DFT (PBE) gives a (0 1 0)-oriented surface of FeB-type ZrSi (3.8 Å thick film) a mean NN distance of 2.569 angstrom, a film thickness measured between the outermost atomic centers of 2.080 angstrom and a smallest interatomic separation of 2.412 angstrom.